First-principles data

compound; space group; system; theory; atomic volume [Å^3/atom]
orthorhombic TiV2C; Cmcm; -; HISS+SOC; 11.1
tetragonal BaRhSi3; I4mm; -; mBEEF; 19.1
cubic Sc2CdIn; Fm-3m; -; GGA-PBEsol; 21.2
orthorhombic Rb2Mg3GeP4; C222; -; GGA-PBEsol; 25.0
rhombohedral CrMo3Ru2; R-3m; -1.2% biaxial strain in the (11-20) plane; HSE; 14.2
tetragonal Hf4PbGeAs6; I-42m; -; MACE-MPA-0 (machine-learned potential); 19.6
TaV3Pt4; I4/mmm; -; HISS; 14.4
Co2CuAl3; Cmmm; -; mBEEF; 11.7